Calculated properties

When CaLaAuSSe2 (Cmcm) (at 6 GPa) is calculated with M08-SO, the calculated smallest direct gap is 4.122 eV.
When Cu4Rh2NiAl7 (C2/m) is calculated with DFT (PBEsol), the lowest optical phonon at the zone centre (negative if imaginary) is 88.18 cm⁻¹.
When Rb2Li4UO6 (P-3m1) is calculated with GAM, the calculated band gap is 1.87 eV.
When MnBeSeTe (P3m1) is calculated with MACE-MPA-0 (machine-learned potential), the volume is 24.1 Å³/atom.